First-principles data

aqueous cleavage of the Si-O bond of Si(CH3)-O at a corner of the cage Si4O6, whose other corners bear H (a cluster model of a low-k organosilicate) by H3PO4, 3 additional explicit water molecules, 1 M etchant, associative mechanism / ωB97M-V/SMD//B3LYP-D4 (remark: this method missed its lab check) / Gibbs energy of the reactant complex relative to the separated reactants (25 °C): 30.9 kJ/mol / Gibbs energy of the intermediate relative to the separated reactants (adduct, 25 °C): 67.1 kJ/mol / Gibbs energy of the second transition state relative to the separated reactants (Si-O breaks and 2 H transfers, 25 °C): 71.8 kJ/mol / Gibbs energy of the product complex relative to the separated reactants (25 °C): -43.7 kJ/mol
Al-N bond breaking by HF(aq) plus H3O⁺(aq) in AlN modeled as an Al(OH)2(H2O)-NHAl(OH)2(H2O) cluster, 3 additional explicit water molecules, 1 M preassociated etchant, incoming ligand binds to the metal first / LC-ωPBE-D3(BJ)/SMD//B3LYP-D4 (remark: this method missed its lab check; includes the metal's uptake of water; the metal may hold too few waters; forms with a further bridge, which can be much lower, were left out) / Gibbs energy of the reactant complex relative to the separated reactants (25 °C): -71.7 kJ/mol / Gibbs energy of the first transition state relative to the separated reactants (Al-F forms and H transfer, 25 °C): -13.1 kJ/mol / Gibbs energy of the intermediate relative to the separated reactants (with the bond whole and a new group other than water on the metal, 25 °C): -98.9 kJ/mol / Gibbs energy of the second transition state relative to the separated reactants (Al-N breaks and H transfer, 25 °C): -18.0 kJ/mol / Gibbs energy of the product complex relative to the separated reactants (25 °C): -119.9 kJ/mol
the aqueous cleavage of the Si-Ge bond of SiH2(OH)-Ge(GeH3)3 (a cluster model of SiGe) by HF, 3 further explicit waters, etchant at 1 mol/L, associative path / LC-ωPBE-D3(BJ)/SMD//B3LYP-D4 (remark: this method missed its lab check) / Gibbs energy of the reactant complex relative to the separated reactants (25 °C): 21.6 kJ/mol / Gibbs energy of the first transition state relative to the separated reactants (Si-F forms and 2 H transfers, 25 °C): 54.6 kJ/mol / Gibbs energy of the first intermediate relative to the separated reactants (adduct, 25 °C): 54.4 kJ/mol / Gibbs energy of the second intermediate relative to the separated reactants (with the bond broken and a new group on the center, 25 °C): 59.1 kJ/mol / Gibbs energy of the third transition state relative to the separated reactants (H transfer, 25 °C): 58.6 kJ/mol / Gibbs energy of the product complex relative to the separated reactants (25 °C): -59.5 kJ/mol
aqueous cleavage of the In-N bond of In(OH)2(H2O)-NHIn(OH)2(H2O) (a cluster model of InN) by H2O2 (keeping its O-O bond), microsolvated by 3 extra waters, 1 mol/L etchant, metal binds the entering ligand first / LC-ωPBE-D3(BJ)/SMD//B3LYP-D4 (remark: this method missed its lab check; includes the metal's uptake of water; the metal may hold too few waters; forms with a further bridge, which can be much lower, were left out) / Gibbs energy of the reactant complex relative to the separated reactants (25 °C): -27.2 kJ/mol / Gibbs energy of the first transition state relative to the separated reactants (In-O forms and H transfer, 25 °C): 2.3 kJ/mol / Gibbs energy of the intermediate relative to the separated reactants (with the bond whole and a new group other than water on the metal, 25 °C): -23.9 kJ/mol / Gibbs energy of the second transition state relative to the separated reactants (In-N breaks, 25 °C): 43.6 kJ/mol / Gibbs energy of the product complex relative to the separated reactants (25 °C): -17.4 kJ/mol
wet-etch reaction in which aqueous NH2O⁻ breaks the Si-Si bond of silicon modeled as a SiH2(SiH3)-SiH3 cluster, 3 additional explicit water molecules, 1 M etchant, associative mechanism / LC-ωPBE-D3(BJ)/SMD//B3LYP-D4 (remark: this method missed its lab check) / Gibbs energy of the reactant complex relative to the separated reactants (25 °C): 26.1 kJ/mol / Gibbs energy of the first transition state relative to the separated reactants (Si-O forms, 25 °C): 29.3 kJ/mol / Gibbs energy of the first intermediate relative to the separated reactants (adduct, 25 °C): 15.2 kJ/mol / Gibbs energy of the second transition state relative to the separated reactants (Si-Si breaks, 25 °C): 57.7 kJ/mol / Gibbs energy of the second intermediate relative to the separated reactants (with the bond broken and a new group on the center, 25 °C): 57.4 kJ/mol / Gibbs energy of the third transition state relative to the separated reactants (H transfer, 25 °C): 81.1 kJ/mol
aqueous Si-O bond rupture in the Si(OSiH3)2(NH2)-OSiH3 cluster model of Si oxynitride with HF as the etching species, 3 additional explicit water molecules, 1 M etchant, associative mechanism / LC-ωPBE-D3(BJ)/SMD//B3LYP-D4 (remark: this method missed its lab check) / Gibbs energy of the reactant complex relative to the separated reactants (25 °C): 17.4 kJ/mol / Gibbs energy of the first transition state relative to the separated reactants (Si-F forms, 25 °C): 31.4 kJ/mol / Gibbs energy of the first intermediate relative to the separated reactants (adduct, 25 °C): -25.1 kJ/mol / Gibbs energy of the second transition state relative to the separated reactants (Si-O forms, 25 °C): -0.8 kJ/mol / Gibbs energy of the second intermediate relative to the separated reactants (adduct, 25 °C): -14.5 kJ/mol / Gibbs energy of the third transition state relative to the separated reactants (3 H transfers, 25 °C): 16.2 kJ/mol
aqueous cleavage of the Si-Si bond of SiH(OH)-SiH2 in the ring SiH(OH)(SiH2)4 (a cluster model of amorphous silicon) by HF, 3 additional explicit water molecules, 1 M etchant, associative mechanism / LC-ωPBE-D3(BJ)/SMD//B3LYP-D4 (remark: this method missed its lab check) / Gibbs energy of the reactant complex relative to the separated reactants (25 °C): 16.5 kJ/mol / Gibbs energy of the first transition state relative to the separated reactants (Si-F forms and 2 H transfers, 25 °C): 56.7 kJ/mol / Gibbs energy of the first intermediate relative to the separated reactants (adduct, 25 °C): 53.1 kJ/mol / Gibbs energy of the second transition state relative to the separated reactants (Si-Si breaks, 25 °C): 87.3 kJ/mol / Gibbs energy of the second intermediate relative to the separated reactants (with the bond broken and a new group on the center, 25 °C): 69.4 kJ/mol / Gibbs energy of the product complex relative to the separated reactants (25 °C): -85.8 kJ/mol
HF2⁻-induced cleavage in water of the Si–Ge bond in a Si(OSiH3)2(GeH3)-GeH3 cluster representing SiGe below its native oxide layer, 3 additional explicit water molecules, 1 M etchant, associative mechanism / ωB97M-V/SMD//B3LYP-D4 (remark: this method missed its lab check) / Gibbs energy of the reactant complex relative to the separated reactants (25 °C): 31.4 kJ/mol / Gibbs energy of the first transition state relative to the separated reactants (Si-F forms, 25 °C): 43.9 kJ/mol / Gibbs energy of the first intermediate relative to the separated reactants (adduct, 25 °C): 30.0 kJ/mol / Gibbs energy of the second transition state relative to the separated reactants (Si-Ge breaks, 25 °C): 42.1 kJ/mol / Gibbs energy of the second intermediate relative to the separated reactants (with the bond broken and a new group on the center, 25 °C): 18.9 kJ/mol / Gibbs energy of the third transition state relative to the separated reactants (H transfer, 25 °C): 49.0 kJ/mol